Within HSE06 on r2SCAN geometries, the recoil ejection of NH2 from the surface of Si(100)-(2×1), with one NH2 and one H on each dimer, and every NH2 on the same side of the row (whole NH2 group kicked along the outward surface normal, 1 N–Si bond to the surface, group's N atom 0.61 Å below the topmost atom, 1.18 nm² cell, 0 K) (remark: the same calculation in r2SCAN missed its lab check on differences between elements' cohesive energies) is found to have a frozen-atom removal energy (to take neutral NH2 far away with every atom frozen) of 3.94 eV.